Computed values

the reaction chain-C6* → 2 CCC* on Ir(211), chain-C6: a chain of bare carbon atoms
functional: optB88-vdW//rev-vdW-DF2
remark: the same calculation in rev-vdW-DF2 missed its lab check; a much lower path may exist
ETS − EIS, with the adsorbed reactant as initial state: 1.82 eV

dissociation of adsorbed Rh(CH2CHCH2)(CO)2 into adsorbed Rh(CH2CHCH)(CO)2 and H on Rh(211)
functional: r2SCAN+rVV10//rev-vdW-DF2
remark: the same calculation in rev-vdW-DF2 missed its lab check; the slab's lower magnetic state isn't used
ETS − EIS, with the adsorbed reactant as initial state: 0.40 eV
transition-state energy referenced to the vapor-phase reactant: -4.50 eV